DFT results

We ran r2SCAN on tetragonal lanthanum iridium tin germanide (La2Ir4Sn3Ge) (P-4m2, #115) and found that its real dielectric function ε1(633 nm) is -1.2 and its imaginary part of the dielectric function at 633 nm is 17.
When tetragonal Ti5Os4Be intermetallic (P4/mmm, #123) is calculated with r2SCAN, the real dielectric function ε1(633 nm) is 28 and the imaginary part of the dielectric function at 633 nm is 30.
We ran r²SCAN+rVV10 on cubic lanthanum iron antimonide (La3FeSb) (Pm-3m, #221) and found that its real dielectric function ε1(633 nm) is 9.4 and its imaginary part of the dielectric function at 633 nm is 18.
When orthorhombic platinum silicide (Pt3Si2) (Cmcm, #63) is calculated with r2SCAN, the real dielectric function ε1(633 nm) is -1.6 and the imaginary part of the dielectric function at 633 nm is 17.
When tetragonal SrPt2CuAl intermetallic (I-4m2, #119) is calculated with r2SCAN, the real dielectric function ε1(633 nm) is -2.8 and the imaginary part of the dielectric function at 633 nm is 16.
When monoclinic La4GeBiS2 (P2/m, #10) is calculated with r²SCAN+rVV10, the real dielectric function ε1(633 nm) is 6.2 and the imaginary part of the dielectric function at 633 nm is 6.7.
We ran r2SCAN on orthorhombic NbAuZnGa intermetallic (Pmmm, #47) and found that its real dielectric function ε1(633 nm) is 6.1 and its imaginary part of the dielectric function at 633 nm is 15.
We ran r2SCAN on hexagonal Ru5Ir intermetallic (P-62m, #189) and found that its real dielectric function ε1(633 nm) is 9.1 and its imaginary part of the dielectric function at 633 nm is 55.